Computed values

D022-Mn3Ga (I4/mmm), -1% uniaxial strain along [001] by DFT-r2SCAN (remark: without LO-TO splitting) -> highest optical phonon frequency at Γ 257 cm-1
BaAg2PtAu (I4mm, no. 107) by DFT-HSE06 (remark: without LO-TO splitting) -> highest optical phonon frequency at Γ 146 cm-1
zinc cyanamide (ZnCN2) (I-42d, no. 122) by DFT-r2SCAN (remark: without LO-TO splitting) -> highest optical phonon frequency at Γ 2109 cm-1
B2 MnRh, (110) in-plane biaxial strain of +1.6% by DFT-HSE06 (remark: without LO-TO splitting) -> highest optical phonon frequency at Γ 218 cm-1
LuCu4In (F-43m), +3.6% biaxial strain in the (001) plane by DFT-HSE06 (remark: without LO-TO splitting) -> highest optical phonon frequency at Γ 244 cm-1
CdSiN2 (I-42d), at 15 GPa by DFT-PBEsol (remark: without LO-TO splitting) -> highest optical phonon frequency at Γ 974 cm-1
K2NaH2F (Cm, no. 8), +2.4% (001) biaxial strain, out-of-plane dimension fixed by DFT-r2SCAN (remark: without LO-TO splitting) -> highest optical phonon frequency at Γ 890 cm-1
A15 V3Ir (Pm-3n), +1.5% shear strain between [001] and [110] by DFT-r2SCAN (remark: without LO-TO splitting) -> highest optical phonon frequency at Γ 345 cm-1
Ge2Sb2Se5 (R3m, no. 160) by rVV10 (remark: without LO-TO splitting) -> highest optical phonon frequency at Γ 205 cm-1
ordered Ga0.2Al0.8P (R3m, no. 160) by DFT-PBEsol (remark: without LO-TO splitting) -> highest optical phonon frequency at Γ 470 cm-1
ZnGaAlS2O2 (C2, no. 5), +2% (001) biaxial strain, out-of-plane dimension fixed by DFT-HSE06 (remark: without LO-TO splitting) -> highest optical phonon frequency at Γ 688 cm-1
Nb2VMn3 (P4/mmm, no. 123), (110) in-plane biaxial strain of +2% by DFT-r2SCAN (remark: without LO-TO splitting) -> highest optical phonon frequency at Γ 329 cm-1
SrNiP (P-6m2, no. 187), with the lattice vectors of SrPtP by MACE-MPA-0 (machine-learned potential) (remark: without LO-TO splitting) -> highest optical phonon frequency at Γ 212 cm-1
GaAlBiSb (Cc, no. 9), [001]–[010] shear strain: +4.5% by DFT-PBEsol (remark: without LO-TO splitting) -> highest optical phonon frequency at Γ 306 cm-1
Cu2ScGaSe4 (I-42m) by DFT-PBEsol (remark: without LO-TO splitting) -> highest optical phonon frequency at Γ 271 cm-1
Cd2OS (P3m1, no. 156), under 1 GPa pressure by DFT-r2SCAN (remark: without LO-TO splitting) -> highest optical phonon frequency at Γ 426 cm-1
Ti6N (P-31m), +0.5% biaxial strain in the (0001) plane by DFT-PBEsol (remark: without LO-TO splitting) -> highest optical phonon frequency at Γ 573 cm-1
Tl2CuSbS4 (I-42m) by WC (remark: without LO-TO splitting) -> highest optical phonon frequency at Γ 304 cm-1
ordered PbGe0.25Sn0.75 (P-43m, no. 215) by DFT-PBEsol (remark: without LO-TO splitting) -> highest optical phonon frequency at Γ 168 cm-1
Sr2Ir3Ge (R-3m, no. 166) by DFT-PBEsol (remark: without LO-TO splitting) -> highest optical phonon frequency at Γ 206 cm-1
ordered Hf0.25Zr0.75Se1.5Te0.5 (P3m1, no. 156), +1.5% (0001) biaxial strain, out-of-plane dimension fixed by r2SCAN+D3(BJ) (remark: without LO-TO splitting) -> highest optical phonon frequency at Γ 250 cm-1
ordered In0.75Al0.25P0.75Sb0.25 (Pmm2, no. 25), (100) in-plane biaxial strain of +2% by DFT-r2SCAN (remark: without LO-TO splitting) -> highest optical phonon frequency at Γ 363 cm-1
ordered SrSi1.5Ge0.5O5 (P-1, no. 2) by MACE-MPA-0 (machine-learned potential) (remark: without LO-TO splitting) -> highest optical phonon frequency at Γ 929 cm-1
K2YbCl4 (I4/mmm, no. 139) by DFT-PBEsol (remark: without LO-TO splitting) -> highest optical phonon frequency at Γ 268 cm-1